Computed values

the reaction IrCp(CO)2* → IrCp(CO)* + CO* on Ir(211) precovered with 5.5 H per nm², 1.82 nm² cell; harmonic transition-state theory on RPBE//rev-vdW-DF2 (remark: may be too fast, as any rise to the separated fragments isn't counted); log10 of the reaction probability per collision from the gas (300 °C, if the layer doesn't block it): 0.0
surface reaction CH3CH(CH3)OH(ads) → CH3CH(CH2)OH(ads) + H(ads) on Cp-covered Ru(0001) (1.9 Cp nm⁻²), supercell area of 1.59 nm²; harmonic transition-state theory on rev-vdW-DF2 (remark: this method missed its lab check on clean surfaces' barriers; any barrier to entering the layer is left out; may be too fast, as any rise to the separated fragments isn't counted); log10 of the reaction probability per collision from the gas (300 °C, if the layer doesn't block it): -3.7
bond-breaking step HCHO* → CH2* + oxygen adatom on rhodium (111) with a preadsorbed PF3 density of 3.0 nm⁻², supercell area of 1.01 nm²; harmonic transition-state theory on optB88-vdW//rev-vdW-DF2 (remark: the same calculation in rev-vdW-DF2 missed its lab check on clean surfaces' barriers; any barrier to entering the layer is left out); log10 of the reaction probability per collision from the gas (300 °C, if the layer doesn't block it): -3.3
dissociation of adsorbed BH3 into adsorbed BH2 and H on I-precovered Mo(321) (6.3 I atoms per nm²), supercell area of 1.11 nm²; harmonic transition-state theory on r²SCAN+rVV10//rev-vdW-DF2 (remark: the same calculation in rev-vdW-DF2 missed its lab check on clean surfaces' barriers; any barrier to entering the layer is left out); log10 of the reaction probability per collision from the gas (300 °C, if the layer doesn't block it): 0.0